Computed values

Crystal & Space group & Functional & Result \\
\hline
strontium nickel germanide (Sr3Ni2Ge4) & C2/m & r²SCAN & resistivity–mean free path product along the worst axis 186 ×10⁻¹⁶ Ω m² \\
thulium cobalt germanide (TmCo2Ge2) & I4/mmm & r²SCAN & resistivity–mean free path product along the worst axis 24.4 ×10⁻¹⁶ Ω m² \\
Nb-Cr-Pt compound Nb2CrPt9 & P4/mmm & r²SCAN & resistivity–mean free path product along the worst axis 47.1 ×10⁻¹⁶ Ω m²; spin polarisation of the current 31 % \\
Ba-Zn-In compound Ba3ZnIn3 & C2/m & r²SCAN & resistivity–mean free path product along the worst axis 98.8 ×10⁻¹⁶ Ω m² \\